{"formula": "aqueous Si-N acid hydrolysis of Si(NH₂)(OH)₂-NH₂ (SiN cluster model) with H₃O⁺", "case": "3 further explicit waters, etchant at 1 mol/L, a second alternative to the lowest path found, associative path", "xc": "ωB97M-V/SMD//B3LYP-D4", "remark": "this method missed its lab check; ωB97M-V's Si-N barriers are far below those from measured etch rates", "activation free energy at 25 °C (largest rise from the reactants or any earlier minimum) [kJ/mol]": 29.2}
{"formula": "the reaction TaI5* → TaI4* + I* on Si-terminated TaSi2(10-12) precovered with 7.9 Cl per nm²", "case": "1.53 nm² cell", "xc": "harmonic transition-state theory on optB88-vdW//rev-vdW-DF2", "remark": "the same calculation in rev-vdW-DF2 missed its lab check on clean surfaces' barriers; the surface itself rearranges; counts from the reactant's rearranged layer; the top may be too high, as its layer is in a higher form than the reactant's; may include a further rebuilding of the surface; any barrier to entering the layer is left out; only an estimate, as no saddle converged; may be too fast, as any rise to the separated fragments isn't counted", "common logarithm of the reaction probability per surface collision from the gas phase at 300 °C, layer blocking not included": -6.1}
{"formula": "TiN (titanium nitride)", "sg": "#225", "case": "ordered substitutional alloy with Mn occupying 1/8 of the Ti sites, neutral Ti7MnN8 cell of symmetry Fm-3m, in tension along [100], other stresses relaxed", "xc": "r2SCAN", "length of the most stretched Mn–N bond at 0% tensile strain [angstrom]": 2.167, "length of the most stretched Mn–N bond at 1% tensile strain [angstrom]": 2.193, "length of the most stretched Mn–N bond at 2.5% tensile strain [angstrom]": 2.234, "length of the most stretched Mn–N bond at 5% tensile strain [angstrom]": 2.304, "length of the most stretched Mn–N bond at 7.5% tensile strain [angstrom]": 2.373, "length of the most stretched Mn–N bond at 10% tensile strain [angstrom]": 2.443}
{"formula": "the reaction H2O2* → OOH* + H* on Rh(111) precovered with 3.0 PF3 per nm²", "case": "1.01 nm² cell", "xc": "RPBE//rev-vdW-DF2", "remark": "only an estimate, as no saddle converged; the clean surface's value is doubtful; further bonds break past the saddle", "ETS(covered) − ETS(clean), both relative to the gas phase [eV]": 0.07}
{"formula": "α-cristobalite SiO2(101) with 4.9 single silanols per nm²", "case": "band of the antisymmetric deformation of CH3 bonded to O (2 modes per cell) at the reacting site after the step O-H* + Hf(MeCp)2Me(OMe) → O-Hf(MeCp)Me(OMe)* + MeCpH, 1.6 nm² cell", "xc": "r²SCAN+rVV10", "remark": "such values missed their lab check in r2SCAN+rVV10; the product may have lower forms", "ω_harm (lowest mode of the band) [1/cm]": 1481, "harmonic frequency ω of the band's highest-frequency mode [1/cm]": 1488}
{"formula": "tetragonal (P42/nmc) HfO2 with Sr on 3.12% of the cation sites and Nb on 6.25% of the cation sites", "case": "stress-free, one quasi-random Hf29Nb2SrO64 cell", "xc": "LDA", "remark": "the same calculation in r2SCAN+rVV10 missed its lab check; the tetragonal cell is distorted, and is tetragonal only on average", "relative energy with respect to the ferroelectric Pca2_1 phase [meV per formula unit]": 38.5}
{"formula": "a-Ga-Zn-O (cation ratio Ga:Zn = 1:2)", "case": "nearest metal to an H on metal at an O vacancy holding two H (charge 0)", "xc": "r²SCAN ΔSCF", "remark": "not checked against measurements; a learned potential made the glass; some sites include a lasting rearrangement of the glass", "average Ga 2p binding energy shift for 7 sites occupied by Ga, with respect to the Ga average in the defect-free film [eV]": 0.03, "ΔEB(Ga 2p) relative to the Ga average in the defect-free film (minimum of 7 Ga sites) [eV]": -0.23, "Ga 2p BE shift vs. the defect-free film's Ga mean (highest of 7 sites occupied by Ga) [eV]": 0.54, "1σ spread of the Ga 2p core-level binding-energy shift over 7 sites where that atom is Ga [eV]": 0.25, "average Zn 2p binding energy shift for 7 sites occupied by Zn, with respect to the Zn average in the defect-free film [eV]": 0.18, "ΔEB(Zn 2p) relative to the Zn average in the defect-free film (minimum of 7 Zn sites) [eV]": -0.38}
{"formula": "θ-aluminum oxide", "sg": "#12", "case": "magnesium at the aluminum position next to nitrogen at the oxygen position, in its lowest form at each charge", "xc": "r2SCAN", "remark": "the pair may not be bound; the supercell may bias an open shell's anisotropy; not checked against measurements", "algebraically smallest eigenvalue of Pij, the elastic dipole tensor, in the -1 charge state with EF at the valence-band edge (positive if the crystal expands) [eV]": 6.2, "intermediate principal component of the defect elastic dipole in charge state -1, Fermi energy at the valence-band maximum, positive for a defect that expands the host [eV]": 9.8, "largest elastic dipole eigenvalue at charge -1, Fermi energy at the valence-band maximum (positive if the lattice expands) [eV]": 13.2}
{"formula": "perovskite BaZrO3 with 1 Mg for Zr and 1 W for Zr in 8 formula units", "case": "lowest arrangement found, stress-free, space group C2/m", "xc": "PBEsol", "remark": "not checked against measurements", "minimum Γ-point optical phonon wavenumber (40-atom cell, without LO/TO splitting) [1/cm]": 41, "frequency of the highest zone-center optical mode (40 atoms per cell, no LO/TO splitting) [1/cm]": 809}
{"formula": "AlH(CH₃)₂* → AlH(CH₃)* + CH₃* on Cl-precovered (8.6 nm⁻²) Al/Sc-terminated Al₃Sc(111)", "case": "1.16 nm² cell", "xc": "harmonic transition-state theory on optB88-vdW//rev-vdW-DF2", "remark": "the same calculation in rev-vdW-DF2 missed its lab check on clean surfaces' barriers; an adsorbed state may be short-lived", "log10 of the reverse rate constant in s⁻¹ at 300 °C, per site at unit coverages": 2.3}
{"formula": "clean In₀.₅Ga₀.₅As(110)", "case": "etch step *Ga + *AsH2 + HF(g) → *Ga-F + AsH3(g) (HF turning AsH2 into AsH3, with its F going to Ga; once the site has reacted with 2 HF), 1.46 nm² cell", "xc": "rev-vdW-DF2//r²SCAN+rVV10", "remark": "not checked against measurements; other bonds change too; the alloy is an ordered stand-in", "ΔEr for the most favorable site identified (isolated reactants → isolated products) [eV]": 0.16}
{"formula": "aminated monoclinic HfO₂(001) with 3.8 × 10¹⁴ cm⁻² bridging NH₂ and 3.8 × 10¹⁴ cm⁻² bridging OH", "case": "O atom (in C6O6W; bonded to C, and to Hf of the surface) of reacted W(CO)6 (turned into C6H2NO6W (with NH2 from the slab, on Hf)), coverage 0.95 per nm²", "xc": "HSE06 ΔSCF on r²SCAN+rVV10 geometries", "remark": "its lab check passed, but had no case like this; the surface is metastable, as it has a lower form; other products may be lower", "binding energy Eb of the oxygen 1s level with respect to the vacuum level of the surface without adsorbates (calibrated to one measured line) [eV]": 537.54, "O 1s binding energy shift relative to the substrate peak [eV]": 2.84}